Calculated properties

compound, case, functional, remark, gain of s electrons in the atom's sphere (relative to the same atom without the defect)
amorphous InGaO_x (In/Ga = 1/2), "In atom (with a share of the trapped electrons; neighbours O at 2.20, 2.26, 2.35, 2.48 and 2.64 Å; nearest metal In at 3.08 Å; 2.53 Å from the defect) at interstitial H (charge -1; as a hydroxyl; nearest metals Ga at 2.3 Å, Ga at 2.5 Å, In at 2.5 Å, Ga at 2.9 Å and In at 3.0 Å)", DFT-r2SCAN, "a learned potential made the glass; metals trap two of the electrons, and in HSE06 such forms are almost never as stable as charge +1; includes a lasting rearrangement of the glass", 0.24
amorphous InGaZnO4 of low density (5.53 g/cm³), "In atom (with a share of the trapped electrons; neighbours O at 2.08, 2.26, 2.28, 2.37 and 2.38 Å; nearest metal Ga at 2.72 Å; 1.91 Å from the defect) at an O vacancy (charge 0; the missing O was bonded to 2 In and 2 Ga; nearest metals Ga at 1.8 Å, In at 1.9 Å, Ga at 2.4 Å, In at 2.6 Å and Ga at 3.4 Å)", DFT-r2SCAN, a learned potential made the glass, 0.09
amorphous GaZnO_x (Ga/Zn = 1/1), "Ga atom (with a share of the trapped electrons; neighbours O at 1.94, 1.94 and 1.96 Å; nearest metal Zn at 2.41 Å; 3.87 Å from the defect) at interstitial H (charge -1; as a hydroxyl; nearest metals Zn at 2.4 Å, Ga at 2.5 Å, Ga at 2.6 Å, Zn at 2.6 Å and Ga at 2.9 Å)", DFT-r2SCAN, a learned potential made the glass; metals trap two of the electrons, 0.15
amorphous 1:1:2 indium-gallium-zinc oxide, "Zn atom (with a share of the trapped electrons; neighbours O at 1.96, 2.03 and 2.06 Å; nearest metal Zn at 2.50 Å; 1.63 Å from the defect) at an O vacancy (charge 0; the missing O was bonded to 1 In and 2 Zn; nearest metals Zn at 1.6 Å, Zn at 1.6 Å, In at 2.1 Å, Zn at 2.8 Å and In at 3.0 Å)", DFT-r2SCAN, a learned potential made the glass, 0.05
amorphous GaZnO_x (Ga/Zn = 5/1), "Ga atom (with a share of the trapped electrons; neighbours O at 1.85, 1.90 and 1.92 Å; nearest metal Ga at 2.45 Å; 1.62 Å from the defect) at an O vacancy with one H 2.1 Å away (charge -1; as H on metal; the missing O was bonded to 3 Ga; the metals nearest to the vacant site are Ga at 1.5 Å, Ga at 1.6 Å, Ga at 2.1 Å, Ga at 3.2 Å and Zn at 3.3 Å)", DFT-r2SCAN, a learned potential made the glass; metals trap two of the electrons, 0.10
amorphous 5:1:3 indium-gallium-zinc oxide, "Zn atom (with a share of the trapped electrons; neighbours O at 2.02, 2.02 and 2.04 Å; nearest metal In at 2.75 Å; 1.69 Å from the defect) at an O vacancy (charge 0; the missing O was bonded to 3 In and 1 Zn; nearest metals Zn at 1.7 Å, In at 2.0 Å, In at 2.2 Å, In at 2.8 Å and Zn at 3.0 Å)", DFT-r2SCAN, a learned potential made the glass; it may ionize in a larger cell, 0.06
amorphous InZnO_x (In/Zn = 2/1), "In atom (with a share of the trapped electrons; neighbours O at 2.09, 2.14, 2.17 and 2.31 Å; nearest metal In at 2.83 Å; 2.7 Å from the defect) at interstitial H (charge -1; as a hydroxyl; nearest metals Zn at 2.4 Å, In at 2.6 Å, In at 2.7 Å, Zn at 2.8 Å and In at 2.9 Å)", DFT-r2SCAN, "a learned potential made the glass; it may ionize in a larger cell; metals trap two of the electrons, and in HSE06 such forms are almost never as stable as charge +1; includes a lasting rearrangement of the glass", 0.11